Relaxed structures from a DFT study of In on Ga's site at the P core of the 90° Shockley partial in GaP (F-43m)

They can include metastable forms and reference structures, such as a clean host or a free molecule. Learned potentials proposed many of the starting structures, and made any amorphous part.

The defect in the dipole's cell (Ga287InP288), relaxed in r2SCAN:
576
Lattice="18.8726 -18.9398 0.0166 21.1277 18.9398 -0.0294 0 0 15.4207" pbc="T T T"
Ga 21.845 -15.378 0.011
P 15.071 -13.01 0.011
P 21.748 -13.015 0.007
Ga 17.304 -12.22 0.011
P 10.558 -9.852 0.021
P 17.273 -9.855 0.008
Ga 19.504 -9.071 0.007
P 19.531 -6.707 0.01
P 26.158 -6.718 0.001
Ga 8.265 -5.872 0.015
Ga 21.754 -5.914 0.012
P 28.438 -3.592 0.014
P 34.833 -3.647 -0.007
P 8.175 -3.513 0.012
P 21.895 -3.548 0.001
Ga 3.655 -2.752 0.013
Ga 17.498 -2.755 0
P 17.838 -0.406 -0.001
Ga 1.048 0.4 0.015
Ga 7.591 0.39 0.048
P 34.078 2.718 0.004
P 20.339 2.76 -0.005
P 13.816 2.882 -0.009
Ga 16.007 3.604 -0.001
Ga 22.578 3.565 -0.007
Ga 36.305 3.567 -0.012
P 16.077 5.947 0.005
P 22.685 5.925 -0.003
P 29.431 5.874 0.035
Ga 11.681 6.687 -0.013
Ga 18.281 6.72 -0.002
Ga 24.923 6.71 0.003
Ga 31.677 6.696 0.001
P 11.682 9.02 0.007
P 18.299 9.073 0.003
P 24.957 9.075 -0.001
Ga 13.883 9.805 0.03
Ga 20.507 9.869 -0.006
Ga 27.192 9.87 0.01
P 20.467 12.229 -0.01
P 27.165 12.238 -0.007
Ga 16.069 12.943 0.003
Ga 22.681 13.023 -0.013
P 22.566 15.383 -0.022
Ga 18.123 16.151 -0.021
Ga 28.375 -5.962 0.058
P 3.295 -0.399 0.067
Ga 29.415 3.487 0.092
P 13.88 12.154 0.086
Ga 30.659 -2.891 0.225
Ga 13.391 0.583 0.231
P 31.263 -0.597 0.752
Ga 11.165 0.581 1.292
P 33.329 -0.599 1.643
P 11.773 -3.426 1.787
P 10.555 2.826 1.824
P 16.321 -16.168 1.935
Ga 18.541 -15.369 1.939
P 18.427 -13.011 1.936
P 25.041 -12.983 1.913
Ga 13.913 -12.249 1.94
Ga 20.646 -12.224 1.934
P 13.908 -9.863 1.933
P 20.612 -9.863 1.931
P 27.219 -9.863 1.915
Ga 16.153 -9.067 1.938
Ga 22.826 -9.07 1.93
Ga 29.442 -9.149 1.931
P 16.19 -6.695 1.942
P 22.853 -6.711 1.929
P 9.45 -6.626 1.938
Ga 18.435 -5.913 1.938
Ga 25.07 -5.938 1.926
Ga 11.709 -5.811 1.873
P 25.167 -3.574 1.921
P 4.824 -3.526 1.948
P 18.571 -3.548 1.939
Ga 33.751 -2.922 1.933
Ga 27.38 -2.819 1.935
Ga 14.125 -2.698 1.902
Ga 20.818 -2.746 1.925
P 27.707 -0.457 1.868
P 21.147 -0.393 1.906
Ga 23.41 0.409 1.857
Ga 37.752 0.413 1.894
P 4.071 2.764 1.921
P 17.046 2.758 1.926
P 23.699 2.763 1.911
Ga 32.837 3.439 1.933
Ga 25.976 3.533 1.921
Ga 6.242 3.609 1.889
Ga 19.259 3.556 1.926
Ga 12.721 3.657 1.901
P 32.792 5.842 1.92
P 19.364 5.917 1.926
P 26.054 5.905 1.926
P 12.772 5.982 1.931
Ga 8.369 6.737 1.873
Ga 14.984 6.71 1.935
Ga 21.582 6.718 1.925
P 21.616 9.081 1.924
P 28.335 9.073 1.939
Ga 17.193 9.841 1.933
Ga 23.84 9.878 1.924
P 17.163 12.196 1.938
P 23.814 12.243 1.918
Ga 19.356 13.003 1.922
Ga 26.042 13.049 1.923
P 19.233 15.362 1.907
Ga 21.426 16.171 1.904
P 21.103 18.532 1.905
Ga 9.44 -9.021 1.952
P 29.437 -6.812 1.954
Ga 31.633 -6.058 2.043
Ga 7.057 -2.682 1.979
P 14.641 -0.385 1.975
Ga 4.446 0.408 1.978
Ga 16.837 0.395 1.95
Ga 28.31 6.683 1.966
P 14.991 9.053 1.952
P 6.732 -0.328 2.098
P 30.489 2.66 2.068
P 31.587 -3.718 2.173
Ga 29.86 0.37 2.379
P 11.318 -0.35 3.521
Ga 26.6 0.39 3.746
Ga 34.298 0.389 3.717
Ga 26.117 -9.114 3.847
P 12.81 -6.63 3.833
P 28.328 -3.768 3.849
P 21.893 -3.555 3.849
Ga 24.117 -2.766 3.844
Ga 10.757 -2.641 3.768
P 24.395 -0.407 3.819
P 36.593 -0.413 3.76
Ga 1.07 0.405 3.84
P 34.049 2.739 3.838
P 13.75 2.753 3.813
P 20.351 2.762 3.85
P 7.282 2.887 3.837
Ga 15.955 3.539 3.849
Ga 22.59 3.561 3.842
Ga 36.298 3.555 3.825
Ga 9.48 3.653 3.768
P 22.697 5.928 3.848
P 9.468 5.993 3.794
Ga 11.675 6.735 3.85
Ga 24.935 6.723 3.849
P 24.977 9.096 3.848
P 20.467 12.217 3.847
P 27.22 12.296 3.846
Ga 22.676 13.014 3.843
P 22.552 15.373 3.833
Ga 18.123 16.17 3.826
P 19.648 -16.174 3.864
Ga 21.855 -15.377 3.867
P 15.067 -13.022 3.862
P 21.745 -13.021 3.861
Ga 17.303 -12.228 3.861
Ga 23.95 -12.23 3.854
P 10.558 -9.862 3.873
P 17.277 -9.863 3.86
P 23.908 -9.877 3.855
Ga 19.507 -9.076 3.858
Ga 12.792 -9.022 3.853
P 26.115 -6.773 3.854
P 19.545 -6.713 3.857
Ga 28.336 -6.091 3.862
Ga 15.076 -5.871 3.865
Ga 21.77 -5.917 3.854
Ga 8.338 -5.766 3.872
P 34.84 -3.621 3.877
P 15.179 -3.502 3.873
P 8.358 -3.355 3.874
Ga 3.634 -2.761 3.864
Ga 17.47 -2.737 3.863
P 3.297 -0.404 3.862
P 17.832 -0.39 3.913
Ga 13.531 0.378 3.886
Ga 20.085 0.405 3.864
P 27.074 2.721 3.871
P 16.052 5.9 3.859
P 29.425 5.863 3.919
Ga 18.261 6.691 3.853
Ga 31.677 6.682 3.856
P 18.291 9.049 3.855
P 11.669 9.071 3.856
Ga 13.889 9.798 3.885
Ga 20.499 9.855 3.852
Ga 27.217 9.908 3.858
P 13.876 12.137 3.926
Ga 16.055 12.96 3.865
Ga 29.399 3.474 3.986
Ga 30.444 -2.922 4.103
Ga 7.728 0.58 4.097
P 29.878 -0.612 4.647
Ga 9.947 0.574 5.162
P 27.802 -0.601 5.512
P 33.418 -0.465 5.691
Ga 37.727 0.403 5.7
P 10.523 2.819 5.679
Ga 12.728 3.562 5.745
Ga 8.374 6.729 5.737
P 21.115 18.542 5.733
P 16.3 -16.176 5.785
Ga 18.527 -15.38 5.79
P 18.419 -13.019 5.791
P 25.04 -12.982 5.795
Ga 13.946 -12.211 5.789
Ga 20.64 -12.232 5.79
P 20.605 -9.87 5.788
P 27.221 -9.864 5.775
P 13.924 -9.839 5.778
Ga 16.166 -9.059 5.784
Ga 22.819 -9.079 5.781
Ga 29.437 -9.127 5.799
Ga 9.44 -9.025 5.8
P 29.436 -6.787 5.792
P 16.201 -6.695 5.778
P 22.841 -6.722 5.783
P 9.449 -6.631 5.798
Ga 25.058 -5.964 5.782
Ga 18.443 -5.913 5.779
Ga 11.706 -5.814 5.78
P 4.8 -3.552 5.785
P 18.58 -3.553 5.778
P 25.133 -3.608 5.78
P 11.76 -3.425 5.778
Ga 27.342 -2.91 5.758
Ga 20.825 -2.751 5.777
Ga 33.732 -2.832 5.789
Ga 7.019 -2.696 5.783
Ga 14.084 -2.678 5.823
P 21.157 -0.399 5.785
Ga 4.291 0.399 5.82
Ga 16.685 0.402 5.833
Ga 23.385 0.42 5.764
P 4.064 2.767 5.783
P 17.027 2.755 5.783
P 23.682 2.772 5.777
Ga 19.252 3.546 5.776
Ga 32.919 3.546 5.804
Ga 6.245 3.61 5.786
Ga 25.944 3.562 5.77
P 12.76 5.915 5.756
P 19.36 5.91 5.781
P 26.043 5.926 5.783
P 32.841 5.913 5.781
Ga 14.967 6.686 5.787
Ga 21.58 6.708 5.776
Ga 28.296 6.706 5.82
P 14.986 9.036 5.805
P 21.613 9.071 5.778
P 28.33 9.087 5.793
Ga 17.191 9.825 5.781
Ga 23.838 9.865 5.776
P 17.169 12.178 5.775
P 23.806 12.229 5.771
Ga 19.356 13.008 5.769
Ga 26.031 13.03 5.769
P 19.233 15.371 5.757
Ga 21.428 16.179 5.759
Ga 31.642 -6.047 5.863
P 6.479 -0.382 5.855
P 14.391 -0.328 5.943
P 30.684 2.706 5.927
P 31.604 -3.704 5.95
Ga 31.282 0.41 6.233
P 9.794 -0.373 7.371
Ga 10.402 -2.665 7.616
P 24.547 -0.404 7.63
Ga 26.847 0.407 7.574
Ga 34.533 0.374 7.572
Ga 9.495 3.622 7.623
P 19.639 -16.176 7.72
Ga 21.845 -15.379 7.722
P 15.07 -13.011 7.72
P 21.748 -13.015 7.717
Ga 17.304 -12.221 7.72
Ga 23.945 -12.192 7.71
P 10.558 -9.853 7.731
P 17.273 -9.856 7.717
P 23.92 -9.841 7.71
Ga 19.503 -9.071 7.714
Ga 26.137 -9.076 7.701
Ga 12.801 -9.046 7.71
P 12.84 -6.67 7.687
P 19.53 -6.707 7.71
P 26.158 -6.719 7.711
Ga 28.375 -5.962 7.694
Ga 8.265 -5.872 7.726
Ga 15.099 -5.899 7.71
Ga 21.753 -5.915 7.702
P 28.437 -3.591 7.723
P 34.834 -3.648 7.701
P 8.175 -3.513 7.723
P 15.229 -3.54 7.706
P 21.893 -3.549 7.707
Ga 3.655 -2.752 7.723
Ga 17.498 -2.755 7.71
Ga 24.123 -2.753 7.7
P 17.838 -0.406 7.711
P 36.737 -0.42 7.659
Ga 1.048 0.4 7.725
Ga 20.068 0.405 7.695
P 27.11 2.75 7.671
P 34.077 2.717 7.714
P 7.333 2.773 7.692
P 20.339 2.76 7.707
P 13.816 2.882 7.702
Ga 16.007 3.604 7.71
Ga 22.578 3.565 7.704
Ga 36.304 3.566 7.698
P 16.077 5.947 7.717
P 22.685 5.925 7.709
P 29.431 5.872 7.743
P 9.464 5.963 7.659
Ga 11.681 6.687 7.679
Ga 18.281 6.72 7.709
Ga 24.923 6.71 7.713
Ga 31.677 6.695 7.71
P 11.682 9.02 7.682
P 18.299 9.073 7.714
P 24.957 9.075 7.709
Ga 13.884 9.804 7.733
Ga 20.507 9.869 7.705
Ga 27.192 9.87 7.721
P 20.467 12.229 7.701
P 27.166 12.238 7.705
Ga 16.069 12.943 7.694
Ga 22.681 13.023 7.698
P 22.566 15.383 7.688
Ga 18.124 16.151 7.689
P 3.295 -0.399 7.777
Ga 7.591 0.39 7.758
Ga 29.415 3.484 7.798
P 13.881 12.153 7.762
Ga 30.658 -2.893 7.935
Ga 13.391 0.583 7.943
P 31.26 -0.598 8.463
Ga 11.165 0.582 9.002
P 33.327 -0.6 9.353
P 29.506 -6.856 9.52
P 11.773 -3.426 9.498
P 10.555 2.827 9.534
P 16.32 -16.169 9.645
Ga 18.539 -15.371 9.649
P 18.425 -13.013 9.645
P 25.04 -12.985 9.623
Ga 13.913 -12.248 9.65
Ga 20.643 -12.227 9.643
P 13.908 -9.863 9.643
P 20.607 -9.866 9.639
P 27.218 -9.862 9.625
Ga 29.453 -9.179 9.615
Ga 16.154 -9.067 9.647
Ga 22.82 -9.074 9.638
P 22.827 -6.713 9.625
P 9.451 -6.626 9.649
Ga 18.439 -5.913 9.644
Ga 25.035 -5.937 9.615
Ga 11.711 -5.811 9.584
P 25.163 -3.573 9.628
P 18.572 -3.548 9.648
Ga 33.75 -2.924 9.641
Ga 27.367 -2.786 9.624
Ga 14.126 -2.697 9.613
Ga 20.82 -2.748 9.634
P 21.149 -0.394 9.616
P 27.703 -0.433 9.568
Ga 23.412 0.409 9.567
Ga 37.75 0.412 9.603
P 4.07 2.762 9.631
P 17.046 2.759 9.637
P 23.701 2.762 9.621
Ga 32.837 3.441 9.642
Ga 25.978 3.532 9.628
Ga 6.241 3.607 9.598
Ga 19.259 3.556 9.637
Ga 12.719 3.664 9.609
P 32.793 5.844 9.63
P 19.363 5.917 9.637
P 26.055 5.904 9.634
P 12.766 5.991 9.635
Ga 8.368 6.736 9.583
Ga 14.981 6.713 9.644
Ga 21.581 6.718 9.637
P 21.615 9.081 9.635
P 28.335 9.072 9.649
Ga 17.189 9.843 9.642
Ga 23.84 9.877 9.635
P 17.153 12.198 9.642
P 23.812 12.242 9.629
Ga 19.349 13.002 9.631
Ga 26.041 13.049 9.634
P 19.232 15.362 9.617
Ga 21.424 16.17 9.614
P 21.101 18.53 9.614
Ga 9.44 -9.021 9.662
P 16.193 -6.695 9.65
Ga 31.665 -6.059 9.728
P 4.823 -3.526 9.658
Ga 7.057 -2.682 9.689
P 14.641 -0.384 9.687
Ga 4.446 0.406 9.688
Ga 16.838 0.395 9.662
Ga 28.311 6.682 9.676
P 14.987 9.056 9.66
P 6.732 -0.328 9.809
P 30.49 2.665 9.777
P 31.586 -3.719 9.883
Ga 29.859 0.378 10.088
P 11.318 -0.349 11.231
Ga 34.297 0.389 11.427
P 12.813 -6.629 11.544
Ga 10.757 -2.641 11.478
P 24.397 -0.406 11.53
P 36.592 -0.414 11.471
Ga 1.068 0.401 11.55
Ga 26.602 0.396 11.459
P 34.048 2.74 11.548
P 13.747 2.76 11.524
P 7.282 2.887 11.547
Ga 36.298 3.554 11.536
Ga 9.48 3.654 11.478
P 9.467 5.994 11.505
P 22.55 15.372 11.543
Ga 18.121 16.17 11.536
P 19.643 -16.179 11.574
Ga 21.85 -15.386 11.578
P 15.067 -13.022 11.572
P 21.735 -13.032 11.572
Ga 17.302 -12.229 11.572
Ga 23.938 -12.248 11.565
P 10.559 -9.861 11.583
P 17.276 -9.864 11.57
P 23.885 -9.902 11.566
Ga 19.506 -9.077 11.568
Ga 26.089 -9.146 11.557
Ga 12.793 -9.021 11.564
P 25.971 -6.818 11.563
P 19.541 -6.714 11.567
In 28.34 -6.128 11.572
Ga 15.08 -5.872 11.575
Ga 21.765 -5.917 11.564
Ga 8.338 -5.766 11.582
P 28.322 -3.655 11.552
P 21.893 -3.556 11.56
P 34.838 -3.621 11.588
P 15.181 -3.503 11.584
P 8.358 -3.355 11.584
Ga 3.633 -2.762 11.575
Ga 24.118 -2.765 11.555
Ga 17.473 -2.739 11.574
P 3.296 -0.405 11.572
P 17.833 -0.391 11.623
Ga 13.53 0.383 11.596
Ga 20.088 0.403 11.575
P 27.075 2.726 11.581
P 20.352 2.761 11.56
Ga 15.954 3.542 11.559
Ga 22.592 3.56 11.553
P 16.048 5.903 11.569
P 22.698 5.927 11.558
P 29.427 5.866 11.63
Ga 11.674 6.739 11.56
Ga 18.258 6.693 11.564
Ga 24.937 6.72 11.56
Ga 31.679 6.684 11.566
P 11.666 9.077 11.567
P 18.287 9.052 11.565
P 24.977 9.094 11.559
Ga 13.887 9.799 11.595
Ga 20.496 9.856 11.563
Ga 27.218 9.907 11.568
P 13.871 12.137 11.636
P 20.459 12.217 11.557
P 27.22 12.295 11.557
Ga 16.051 12.96 11.576
Ga 22.671 13.013 11.554
Ga 29.402 3.477 11.697
Ga 30.456 -2.891 11.813
Ga 7.727 0.58 11.808
P 29.885 -0.584 12.365
Ga 9.947 0.575 12.872
P 27.809 -0.573 13.236
P 33.419 -0.462 13.403
Ga 37.726 0.402 13.41
P 10.522 2.821 13.389
Ga 8.372 6.729 13.448
P 21.114 18.54 13.444
P 16.298 -16.176 13.495
Ga 18.526 -15.381 13.501
P 18.416 -13.02 13.502
P 25.039 -12.985 13.505
Ga 13.948 -12.209 13.5
Ga 20.637 -12.235 13.501
P 20.6 -9.873 13.5
P 27.22 -9.863 13.485
P 13.925 -9.837 13.489
Ga 29.449 -9.157 13.536
Ga 16.168 -9.058 13.496
Ga 22.813 -9.082 13.493
Ga 9.44 -9.025 13.511
P 16.205 -6.694 13.49
P 22.816 -6.724 13.507
P 9.45 -6.631 13.508
Ga 25.024 -5.961 13.512
Ga 18.448 -5.913 13.494
Ga 11.707 -5.814 13.49
P 4.8 -3.552 13.495
P 18.582 -3.553 13.49
P 25.134 -3.606 13.492
P 11.761 -3.424 13.488
Ga 27.336 -2.879 13.483
Ga 20.828 -2.753 13.49
Ga 33.73 -2.83 13.501
Ga 7.019 -2.696 13.493
Ga 14.084 -2.677 13.532
P 21.16 -0.4 13.496
Ga 4.29 0.397 13.53
Ga 16.685 0.402 13.543
Ga 23.388 0.419 13.476
P 4.064 2.765 13.493
P 17.026 2.756 13.492
P 23.684 2.771 13.489
Ga 19.252 3.546 13.485
Ga 6.244 3.608 13.497
Ga 12.726 3.57 13.457
Ga 25.946 3.559 13.485
Ga 32.923 3.552 13.516
P 12.755 5.925 13.473
P 19.359 5.911 13.49
P 26.045 5.924 13.495
P 32.843 5.917 13.492
Ga 14.964 6.689 13.499
Ga 21.58 6.708 13.485
Ga 28.297 6.707 13.531
P 14.981 9.039 13.519
P 21.613 9.072 13.487
P 28.33 9.087 13.503
Ga 17.187 9.827 13.494
Ga 23.838 9.864 13.486
P 17.158 12.18 13.492
P 23.804 12.228 13.48
Ga 19.349 13.007 13.482
Ga 26.03 13.03 13.478
P 19.231 15.371 13.468
Ga 21.427 16.177 13.469
P 29.501 -6.832 13.644
Ga 31.674 -6.046 13.598
P 6.479 -0.382 13.566
P 30.688 2.718 13.642
P 31.601 -3.702 13.659
P 14.39 -0.327 13.652
Ga 31.289 0.427 13.95
P 9.794 -0.374 15.081
Ga 10.402 -2.665 15.326
P 24.549 -0.403 15.343
Ga 26.852 0.406 15.3
Ga 34.535 0.376 15.283
Ga 9.495 3.622 15.334
P 19.639 -16.176 15.43
Ga 23.945 -12.192 15.42
P 23.92 -9.841 15.421
Ga 26.137 -9.075 15.413
Ga 12.802 -9.046 15.42
P 12.84 -6.669 15.398
Ga 15.1 -5.899 15.421
P 15.229 -3.54 15.415
Ga 24.126 -2.752 15.414
P 36.738 -0.42 15.37
Ga 20.068 0.405 15.404
P 27.111 2.749 15.39
P 7.333 2.773 15.404
P 9.464 5.964 15.37
